{"compound": "amorphous Al2O3 with 7.2 OH groups/nm²", "system": "C atom (in a molecule with no bond to the surface; bonded to H, 2 C and Ru; one of 10 alike) of intact adsorbed RuCp2, coverage = 0.90/nm2", "method": "HSE06 ΔSCF on r²SCAN+rVV10 geometries", "remark": "not checked against measurements; one small patch, and a learned potential made the glass; the surface is metastable, as it has a lower form", "core-level C 1s binding-energy shift (relative to C bonded to H, 2 C and Ru in gaseous RuCp2) [eV]": -0.68}
{"compound": "amorphous SiO2 with 4.1 OH groups/nm²", "system": "C atom (in a molecule with no bond to the surface; bonded to H, 2 C and Co; one of 5 alike) of intact adsorbed CoCp(CO)2, coverage = 0.69/nm2", "method": "r²SCAN ΔSCF on r²SCAN+rVV10 geometries", "remark": "not checked against measurements; one small patch, and a learned potential made the glass; the surface is metastable, as it has a lower form", "core-level C 1s binding-energy shift (relative to C bonded to H, 2 C and Co in gaseous CoCp(CO)2) [eV]": -0.61, "initial-state part of the C 1s shift (relative to C bonded to H, 2 C and Co in gaseous CoCp(CO)2) [eV]": 0.15}
{"compound": "hydroxylated m-HfO2(-111) slab with 2.3 singly coordinated and 2.3 bridge-bonded OH groups per nm² of surface", "system": "C atom (bonded to 3 H and C; one of 2 alike) of intact adsorbed SiH3(NEt2), coverage = 0.76/nm2", "method": "r²SCAN ΔSCF on r²SCAN+rVV10 geometries", "remark": "not checked against measurements", "core-level C 1s binding-energy shift (relative to C bonded to 3 H and C in gaseous SiH3(NEt2)) [eV]": -0.97, "initial-state part of the C 1s shift (relative to C bonded to 3 H and C in gaseous SiH3(NEt2)) [eV]": 0.02, "final-state (screening) part of the C 1s shift (relative to C bonded to 3 H and C in gaseous SiH3(NEt2)) [eV]": -0.99}